{"compound": "terbium monotelluride (100) [Fm-3m] with a Sc3InN(100) [Pm-3m] overlayer", "method": "r2SCAN+rVV10", "ideal work of separation [J/m2]": 1.81, "shortest interfacial contact distance [Å]": 2.57, "V_CPD [eV]": -0.00253}
{"compound": "Ba2TiSi2O8(100) [P4bm] with a boron nitride (0001) [P63/mmc] overlayer", "method": "r2SCAN+rVV10", "ideal work of separation [J/m2]": 0.380, "shortest interfacial contact distance [Å]": 1.59, "interface dipole Δ [eV]": 1.66}
{"compound": "Fm-3m PbS(100) on P-4m2 AlInP2(100) [zincblende (110)]", "method": "r2SCAN+rVV10", "ideal work of separation [J/m2]": 0.682, "shortest interfacial contact distance [Å]": 2.29, "interface dipole Δ [eV]": -1.69}
{"compound": "P-4m2 InGaAs2(100) [zincblende (110)] on I-42d CuInS2(101)", "method": "r2SCAN+rVV10", "ideal work of separation [J/m2]": 0.890, "shortest interfacial contact distance [Å]": 2.55, "interface dipole Δ [eV]": -0.628}
{"compound": "dysprosium chloride (001) [Cmcm] with a Fe3Al2Si4(001) [Cmcm] overlayer", "method": "r2SCAN+rVV10", "remark": "this method failed a lab check: work of separation", "ideal work of separation [J/m2]": 0.714}
{"compound": "cesium lead fluoride (100) [Pm-3m] with a lead sulfide (100) [Fm-3m] overlayer", "method": "r2SCAN+rVV10", "ideal work of separation [J/m2]": 0.376, "shortest interfacial contact distance [Å]": 2.64, "interface dipole Δ [eV]": 1.69}
{"compound": "Te2SO7(010) [Pmn21] with a BaMg2As2(10-11) [P-3m1] overlayer", "method": "r2SCAN+rVV10", "ideal work of separation [J/m2]": 0.220, "shortest interfacial contact distance [Å]": 2.09, "interface dipole Δ [eV]": -0.807}
{"compound": "P63/mmc Ti(10-11) on Pm-3m CoGa(110)", "method": "r2SCAN+rVV10", "ideal work of separation [J/m2]": 4.17, "shortest interfacial contact distance [Å]": 2.26, "V_CPD [eV]": -1.06}
{"compound": "Ru7B3(10-10) [P63mc] with a magnesium(10-11) [P63/mmc] overlayer", "method": "r2SCAN+rVV10", "ideal work of separation [J/m2]": 3.49, "shortest interfacial contact distance [Å]": 2.48, "V_CPD [eV]": -0.980}
{"compound": "copper(110) [Fm-3m] with a Ti2AlC(0001) [P63/mmc] overlayer, coincidence cell 4", "method": "r2SCAN+rVV10", "ideal work of separation [J/m2]": 4.04, "shortest interfacial contact distance [Å]": 2.49, "V_CPD [eV]": 0.226}
{"compound": "Co2MnGe(110) [Fm-3m] with a platinum(110) [Fm-3m] overlayer", "method": "r2SCAN+rVV10", "ideal work of separation [J/m2]": 4.26, "shortest interfacial contact distance [Å]": 2.51, "V_CPD [eV]": 0.728}
{"compound": "SrNbO3(100) [Pnma] with a tin(100) [I41/amd] overlayer", "method": "r2SCAN+rVV10", "ideal work of separation [J/m2]": 1.35, "shortest interfacial contact distance [Å]": 2.92, "V_CPD [eV]": 1.86}
{"compound": "thorium tetrachloride (101) [I41/amd] with a tantalum borate (110) [I41/amd] overlayer", "method": "r2SCAN+rVV10", "ideal work of separation [J/m2]": 0.787, "shortest interfacial contact distance [Å]": 2.20, "interface dipole Δ [eV]": -0.276}
{"compound": "magnesium oxide (100) [Fm-3m] with a CaMg2Sb2(10-11) [P-3m1] overlayer", "method": "r2SCAN+rVV10", "ideal work of separation [J/m2]": 0.490, "shortest interfacial contact distance [Å]": 2.02, "interface dipole Δ [eV]": 0.440}
{"compound": "arsenic telluride (201) [C2/m] with a zinc telluride (110) [F-43m] overlayer", "method": "r2SCAN+rVV10", "ideal work of separation [J/m2]": 0.221, "shortest interfacial contact distance [Å]": 2.84, "interface dipole Δ [eV]": 0.341}
{"compound": "CuAu3(110) [Pm-3m] with a Co2FeAl(110) [Fm-3m] overlayer", "method": "r2SCAN+rVV10", "ideal work of separation [J/m2]": 3.24, "shortest interfacial contact distance [Å]": 2.56, "V_CPD [eV]": -0.241}
{"compound": "boron nitride (0001) [P63/mmc] with a tin telluride (100) [Fm-3m] overlayer, coincidence cell 2", "method": "r2SCAN+rVV10", "ideal work of separation [J/m2]": 0.330, "shortest interfacial contact distance [Å]": 3.60, "interface dipole Δ [eV]": 0.341}
{"compound": "P-3m1 Ta2C(01-11) on F-43m BeTe(110)", "method": "r2SCAN+rVV10", "remark": "this method failed a lab check: work of separation", "ideal work of separation [J/m2]": 1.66}
{"compound": "copper indium sulfide (101) [I-42d] with a NaScO2(0001) [R-3m] overlayer", "method": "r2SCAN+rVV10", "ideal work of separation [J/m2]": 0.368, "shortest interfacial contact distance [Å]": 2.77, "interface dipole Δ [eV]": -2.95}
{"compound": "lanthanum fluoride selenide (10-12) [P63/mmc] with a platinum silicide (101) [Pnma] overlayer, coincidence cell 2", "method": "r2SCAN+rVV10", "remark": "this method failed a lab check: work of separation", "ideal work of separation [J/m2]": 1.10}
{"compound": "bismuth oxide (010) [P21/c] with a Nb3Au(100) [Pm-3n] overlayer", "method": "r2SCAN+rVV10", "remark": "this method failed a lab check: work of separation", "ideal work of separation [J/m2]": 1.98}
{"compound": "cuprous chromite (1-102) [R-3m] with a lead selenide (100) [Fm-3m] overlayer", "method": "r2SCAN+rVV10", "ideal work of separation [J/m2]": 0.795, "shortest interfacial contact distance [Å]": 2.75, "interface dipole Δ [eV]": -0.363}
{"compound": "AlGaN2(010) [Pmc21] [wurtzite (10-10)] with a lanthanum aluminate (0001) [R-3c] overlayer", "method": "r2SCAN+rVV10", "ideal work of separation [J/m2]": 1.58, "shortest interfacial contact distance [Å]": 1.87, "interface dipole Δ [eV]": -1.41}
{"compound": "aluminum arsenide (111)A [F-43m] with an actinium bromide (10-10) [P63/m] overlayer", "method": "r2SCAN+rVV10", "ideal work of separation [J/m2]": 0.240, "shortest interfacial contact distance [Å]": 2.53, "interface dipole Δ [eV]": 0.447}